Calculated properties

Q: What does PET-OMAD-S (machine-learned potential) give for BeZnS2 (space group P3m1, no. 156) (+3% uniaxial strain along [0001])?
A: The average lattice thermal conductivity at 300 K is 28.68 W/m·K, the lattice thermal conductivity perpendicular to the c axis at 300 K is 31.14 W/m·K, the phonon thermal conductivity along the c-axis at 300 K is 23.76 W/m·K and the isotropic average of the lattice thermal conductivity tensor at 300 K in the absence of isotopic disorder is 30.86 W/m·K.

Task: estimate the PET-MAD-S 1.6 (machine-learned potential) result for PbFCl-type lanthanum fluorosulfide (+3% biaxial strain in the (001) plane).
Answer: average lattice thermal conductivity at 300 K 3.079 W/m·K, lattice thermal conductivity perpendicular to the c axis at 300 K 3.063 W/m·K, phonon thermal conductivity along the c-axis at 300 K 3.112 W/m·K and isotropic average of the lattice thermal conductivity tensor at 300 K in the absence of isotopic disorder 3.083 W/m·K

Task: estimate the PET-OMat-S+D3(BJ) (machine-learned potential) result for SrMg2Sb2 (space group P-3m1) (+2% biaxial strain in the (0001) plane).
Answer: average lattice thermal conductivity at 300 K 5.994 W/m·K, lattice thermal conductivity perpendicular to the c axis at 300 K 6.182 W/m·K, phonon thermal conductivity along the c-axis at 300 K 5.618 W/m·K and isotropic average of the lattice thermal conductivity tensor at 300 K in the absence of isotopic disorder 6.069 W/m·K

Task: estimate the PET-OMat-S (machine-learned potential) result for gallium phosphide (GaP).
Answer: average lattice thermal conductivity at 300 K 96.73 W/m·K and isotropic average of the lattice thermal conductivity tensor at 300 K in the absence of isotopic disorder 106.3 W/m·K
Measurements on it find a thermal conductivity of 75.2 W/(m K) (cubic, 298 K).